Calculated properties

compound	symmetry	functional	formation energy per atom [eV/atom]
Sr2LuNbO6	Fm-3m	r²SCAN	-3.4